Simulation summary

| crystal | system | functional | remark | IR band intensity per simulation cell (sum over both field directions parallel to the surface) [km/mol] |
|---|---|---|---|---|
| OH-terminated amorphous SiO2 (4.1 OH nm⁻²) | band of the C-C stretch of CH3 bonded to C (mixed with the C-C stretch of CH2 bonded to C and Si; one mode per cell) at the reacting site before the step O-H* + O-Si(nPr)Cl2* → (O)2Si(nPr)Cl* + HCl (earlier: Si(nPr)Cl3 binds at O-H and loses Cl as HCl), 1.5 nm² cell | GGA-PBEsol | not checked against measurements; one small patch, and a learned potential made the glass; rough, from few k-points | 30 |